{"formula": "CdHg4S5", "sg": "R3m", "xc": "GGA-PBEsol", "density [g/cm³]": 7.033, "mean distance to the nearest neighbour [Å]": 2.543, "lattice constant a [Å]": 4.158, "lattice constant c [Å]": 50.85, "mean distance from the Hg site to its 4 nearest neighbours [Å]": 2.548}
{"formula": "Hf2 O8 Ta1 Ti1", "sg": "Pmm2", "xc": "GGA-PBEsol", "density [g/cm³]": 9.412, "mean distance to the nearest neighbour [Å]": 2.011, "lattice constant a [Å]": 3.511, "lattice constant b [Å]": 3.517, "lattice constant c [Å]": 10.20, "mean distance from the Ta site to its 4 nearest neighbours [Å]": 1.993}
{"formula": "Mg1 O2 Zn1", "sg": "P3m1", "case": "P3m1 order with 38% unlike pairs", "xc": "GGA-PBEsol", "density [g/cm³]": 4.259, "mean distance to the nearest neighbour [Å]": 1.973, "lattice constant a [Å]": 3.265, "lattice constant c [Å]": 20.55}
{"formula": "Hf4 Mo1 N5", "sg": "R-3m", "xc": "GGA-PBEsol", "density [g/cm³]": 13.25, "mean distance to the nearest neighbour [Å]": 2.217, "lattice constant a [Å]": 3.162, "lattice constant c [Å]": 38.21, "mean distance from the Hf site to its 6 nearest neighbours [Å]": 2.232}
{"formula": "MgHgSe2", "sg": "P-4m2", "xc": "GGA-PBE", "density [g/cm³]": 5.526, "mean distance to the nearest neighbour [Å]": 2.628, "lattice constant a [Å]": 4.360, "lattice constant c [Å]": 6.050, "mean distance from the Mg site to its 4 nearest neighbours [Å]": 2.601}
{"formula": "As1 Br1 Cd2", "sg": "P3m1", "xc": "PBE+D3(BJ)", "density [g/cm³]": 5.094, "mean distance to the nearest neighbour [Å]": 2.643, "lattice constant a [Å]": 4.468, "lattice constant c [Å]": 7.158, "mean distance from the Br site to its 3 nearest neighbours [Å]": 2.889}
{"formula": "Cs2 Ga1 I6 Li1", "sg": "P4/mmm", "xc": "GGA-PBE", "density [g/cm³]": 4.365, "mean distance to the nearest neighbour [Å]": 3.100, "lattice constant a [Å]": 5.895, "lattice constant c [Å]": 12.08, "mean distance from the Ga site to its 6 nearest neighbours [Å]": 2.870}
{"formula": "Al2 Bi1 Sb1", "sg": "Pm", "case": "Pm order with 56% unlike pairs", "xc": "GGA-PBEsol", "density [g/cm³]": 5.220, "mean distance to the nearest neighbour [Å]": 2.692, "lattice constant a [Å]": 7.657, "lattice constant b [Å]": 4.429, "lattice constant c [Å]": 10.83, "β of the conventional cell [°]": 90.06}